crystal  space group  system  functional  quadrupole coupling eQVzz/h of ⁹¹Zr [MHz]  net spin on the atom (in its Voronoi cell) [electrons]
monoclinic ZrO2  P21/c  Si on Zr's site, charge +1, spin 1/2, about C1 symmetry, nucleus: Zr with 7 O at 2.04 to 2.30 Å, 3.51 Å from the atom with the most spin  DD-PBE0 on HSE06 geometries  -25.6  -0.001